Calculated properties

We ran transition-state theory on r2SCAN+rVV10 on the ligand transfer O* + TaF5 → O-TaF4* + F*, which hands F to a top Si atom (originally bonded to 4 O) on amorphous SiO2 at a free-OH density of 1.4 nm⁻² (lateral cell area of 1.45 nm²) (remark: not checked against measurements; a higher saddle may lie on the way; a lower path may exist; one patch of a glass that a learned potential made; the barrier may be largely the molecule's release from another site; the site is in a strained three-membered ring; the surface is metastable, as it has a lower form) and found that its log10 of the rate per vacant site in s⁻¹ for barrier crossing from the gas phase, 1 Torr and 350 °C is 1.1, its lg(k/s⁻¹) at 150 °C, reactant already adsorbed is -1.3, its lg(k/s⁻¹) at 250 °C, reactant already adsorbed is 1.2 and its lg(k/s⁻¹) at 350 °C, reactant already adsorbed is 2.8. When the etch step (*Ge)GeHF2 + HCl(g) → *GeH + GeHClF2(g) (HCl breaking the last Ge-Ge back bond) on Ge(111) surface with each topmost Ge atom bonded to one H atom (periodic slab with a lateral area of 1.25 nm²) is calculated with transition-state theory on rev-vdW-DF2//r2SCAN+rVV10 (remark: r2SCAN+rVV10 missed its lab check on barriers), the base-10 logarithm of the reaction rate in s⁻¹ per unoccupied site, starting from the gaseous reactant at 1 Torr and 25 °C is -17.4, the base-10 logarithm of the reaction rate in s⁻¹ per unoccupied site, starting from the gaseous reactant at 1 Torr and 250 °C is -8.6, the base-10 logarithm of the reaction rate in s⁻¹ per unoccupied site, starting from the gaseous reactant at 1 Torr and 600 °C is -3.8, the log10 of the rate constant in s⁻¹ for passage from the adsorbed state through the TS at 25 °C is -12.1, the log10 of the rate constant in s⁻¹ for passage from the adsorbed state through the TS at 250 °C is -1.8 and the log10 of the rate constant in s⁻¹ for passage from the adsorbed state through the TS at 600 °C is 3.7. When the etch step Br2(g) → Br (held as an anion, near the surface but with no covalent bond to it) + Br (on a further Si and its neighbour Si), with the surface's Si-Si parted (the first reaction of Br2 near the Si-Si dimer bond of (*Si)2(*SiH)SiBr) on Si(100)-(2×1), with one H on each dimer atom (1.18 nm² cell) is calculated with transition-state theory on r2SCAN+rVV10 (remark: this method missed its lab check on barriers; another bond may react more easily), the base-10 logarithm of the reaction rate in s⁻¹ per unoccupied site, starting from the gaseous reactant at 1 Torr and 25 °C is 1.7, the base-10 logarithm of the reaction rate in s⁻¹ per unoccupied site, starting from the gaseous reactant at 1 Torr and 250 °C is 1.9, the base-10 logarithm of the reaction rate in s⁻¹ per unoccupied site, starting from the gaseous reactant at 1 Torr and 600 °C is 2.1, the log10 of the rate constant in s⁻¹ for passage from the adsorbed state through the TS at 25 °C is 6.3, the log10 of the rate constant in s⁻¹ for passage from the adsorbed state through the TS at 250 °C is 8.9 and the log10 of the rate constant in s⁻¹ for passage from the adsorbed state through the TS at 600 °C is 10.3. When the reaction N-H* + GeH4 → N-GeH3* + H2 (first ligand exchange) on β-Si3N4(0001) (NH2: 6.0/nm², NH: 6.0/nm²) (periodic cell with a 1.50 nm² cross section) is calculated with transition-state theory on HSE06-D3(BJ)//r2SCAN+rVV10 (remark: r2SCAN+rVV10 missed its lab check on barriers), the base-10 logarithm of the forward reaction rate (s⁻¹ per vacant site) for the gaseous reactant at 1 Torr and 100 °C is -18.7, the base-10 logarithm of the forward reaction rate (s⁻¹ per vacant site) for the gaseous reactant at 1 Torr and 200 °C is -14.3, the base-10 logarithm of the forward reaction rate (s⁻¹ per vacant site) for the gaseous reactant at 1 Torr and 300 °C is -11.4, the base-10 logarithm of the forward reaction rate (s⁻¹ per vacant site) for the gaseous reactant at 1 Torr and 400 °C is -9.4, the lg(k/s⁻¹) for passage over the barrier from the adsorbed state at 100 °C is -12.5 and the lg(k/s⁻¹) for passage over the barrier from the adsorbed state at 200 °C is -7.5.